Q: What does r2SCAN meta-GGA give for a 2D sheet of epsilon-MoO3 (2-layer stack)?
A: The harmonic mean of the directional hole effective masses is 1.161 m_e.

Q: What does PBE+D3(BJ) give for ordered W0.5Mo0.5SSe (Cm)?
A: The harmonic mean of the directional hole effective masses is 0.757 m_e.